- Zr₃Cu₄Si₄ (zirconium copper silicide) [C2/m], substitutional hafnium impurity at the zirconium site (12-fold site), substituted fraction x = 1/9: WC (remark: doubtful: it includes the strain energy of another functional's geometry) substitution energy E_sub 0.3 eV
- intermetallic SrPt₂Cd₄ [P4₂/mnm], substitutional nickel impurity at the platinum site, substituted fraction x = 1/8: PET-OMat-S (machine-learned potential) substitution energy E_sub 1.2 eV
- Y₃AuAl₃Ge₂ (yttrium gold aluminum germanide) [P31m], substitutional strontium impurity at the yttrium site, substituted fraction x = 1/9: PBEsol substitution energy E_sub 0.9 eV
- Hf2SSe3, Sb substituting for Se (site 1 of 3) in a sheet, 1 in 18: LDA (remark: doubtful: it includes the strain energy of another functional's geometry) substitution energy E_sub 2.6 eV
- CsCrSe₂ (cesium chromium selenide) [R3̄m], substitutional antimony impurity at the selenium site, substituted fraction x = 1/14: r2SCAN+rVV10 (remark: doubtful: it includes the strain energy of another functional's geometry) substitution energy E_sub 2.6 eV
- Ru₂ZnO₆ (ruthenium zinc oxide) [P4₂/mnm], substitutional molybdenum impurity at the ruthenium site, substituted fraction x = 1/8: r2SCAN substitution energy E_sub -3.9 eV
- intermetallic ScIr₂Ga₇ [Fmmm], substitutional aluminum impurity at the gallium site (4-fold site), substituted fraction x = 1/21: r2SCAN+SOC (remark: doubtful: it includes the strain energy of another functional's geometry) substitution energy E_sub -0.3 eV
- HfNb₃CN₂ [C2], substitutional boron impurity at the carbon site, substituted fraction x = 1/5: SevenNet-0 (machine-learned potential) substitution energy E_sub -0.2 eV
- intermetallic Mo₄Cr₃ [Cmmm], substitutional lead impurity at the molybdenum site (14-fold site), substituted fraction x = 1/16: r2SCAN+SOC (remark: doubtful: it includes the strain energy of another functional's geometry) substitution energy E_sub 2.0 eV
- Mg₂InSbN₄ [Pmn2₁], substitutional germanium impurity at the antimony site, substituted fraction x = 1/4: r2SCAN substitution energy E_sub 0.6 eV
- NbPtSi [Pnma], Fe substituting for Pt, 1 in 8: HSE06 (remark: doubtful: it includes the strain energy of another functional's geometry) substitution energy E_sub 1.8 eV
- Cu₂InGaTe₄ (copper indium gallium telluride) [I4̄2m], substitutional germanium impurity at the gallium site, substituted fraction x = 1/4: PBEsol substitution energy E_sub 1.1 eV
- In6NPAs4 [Pm], Te substituting for As (site 2 of 4), 1 in 8: rMS-RPBEl (remark: doubtful: it includes the strain energy of another functional's geometry) substitution energy E_sub 0.0 eV
- intermetallic Sc₄Ru₂GaSn [R3̄m], substitutional cadmium impurity at the gallium site, substituted fraction x = 1/4: PET-MAD-S 1.6 (machine-learned potential) substitution energy E_sub 1.0 eV
- Zn₅S₂Se₃ [Cm], substitutional arsenic impurity at the selenium site (site 2 of 3), substituted fraction x = 1/9: PBEsol substitution energy E_sub 2.0 eV
- L12 NbRu₃, substitutional silicon impurity at the ruthenium site, substituted fraction x = 1/24: PET-OMAD-S (machine-learned potential) substitution energy E_sub -1.6 eV
- strontium tin oxide (SrSnO₃) [Imma], substitutional carbon impurity at the oxygen site (3-fold site), substituted fraction x = 1/18: r2SCAN substitution energy E_sub 7.7 eV
- intermetallic Pd₁₂In₃Sn [P4/mmm], substitutional gallium impurity at the indium site (site 1 of 2), substituted fraction x = 1/6: N12 (remark: doubtful: it includes the strain energy of another functional's geometry) substitution energy E_sub -0.1 eV
- intermetallic SrAg₃Al₂ [P6/mmm], substitutional palladium impurity at the silver site, substituted fraction x = 1/18: HSE06 substitution energy E_sub -1.4 eV
- CaSi₃ (calcium silicide) [I4/mmm], substitutional magnesium impurity at the calcium site (17-fold site), substituted fraction x = 1/16: r2SCAN+rVV10 substitution energy E_sub 2.0 eV
- ZrNbAlC (zirconium niobium aluminum carbide) [P3̄m1], substitutional silicon impurity at the aluminum site, substituted fraction x = 1/8: LDA (remark: doubtful: it includes the strain energy of another functional's geometry) substitution energy E_sub -0.4 eV
- intermetallic YHfCo₄ [F4̄3m], substitutional lutetium impurity at the yttrium site, substituted fraction x = 1/4: r2SCAN substitution energy E_sub -0.5 eV
- Hf₅GaSb₃ (hafnium gallium antimonide) [P6₃/mcm], substitutional germanium impurity at the gallium site, substituted fraction x = 1/4: LDA (remark: doubtful: it includes the strain energy of another functional's geometry) substitution energy E_sub -0.3 eV
- Ag₃CuIn₄Te₈ (silver copper indium telluride) [P4̄], substitutional cadmium impurity at the indium site (site 2 of 3), substituted fraction x = 1/8: MACE-MPA-0 (machine-learned potential) substitution energy E_sub 0.0 eV
- Fe4TiSi3 [P4/mmm], P substituting for Si (site 1 of 3), 1 in 12: r2SCAN substitution energy E_sub 1.2 eV
- Y₂Sc₂CSb₂ [I4/mmm], substitutional germanium impurity at the antimony site, substituted fraction x = 1/10: r2SCAN substitution energy E_sub 0.4 eV
- cubic perovskite BaMoO₃, substitutional cesium impurity at the barium site, substituted fraction x = 1/8: r2SCAN-L (remark: doubtful: it includes the strain energy of another functional's geometry) substitution energy E_sub 2.8 eV
- ilmenite-type ZnSiO3 [R-3], Ni substituting for Zn, 1 in 8: r2SCAN substitution energy E_sub 1.0 eV
- Hf₄GaSnN₂ (hafnium gallium tin nitride) [P6̄m2], substitutional tantalum impurity at the hafnium site (site 2 of 2), substituted fraction x = 1/16: r2SCAN+SOC (remark: doubtful: it includes the strain energy of another functional's geometry) substitution energy E_sub 1.1 eV
- Cs₂PoAt₆ [Fm3̄m], substitutional tellurium impurity at the polonium site, substituted fraction x = 1/4: LDA substitution energy E_sub 0.3 eV
- wolframite indium orthotantalate [P2/c], substitutional palladium impurity at the tantalum site, substituted fraction x = 1/4: MACE-MPA-0 (machine-learned potential) substitution energy E_sub 10.2 eV
- V₂Cl₃Br₃ [P6̄2m], substitutional magnesium impurity at the vanadium site, substituted fraction x = 1/6: r2SCAN+D3(BJ) substitution energy E_sub -0.4 eV